- Y6CdTl5 in Cmmm: r2SCAN mass density 8.61 g/cc, E_compound − E_competing phases 23 meV/atom, E_coh 3.48 eV/atom, N(EF) 0.60 per eV per atom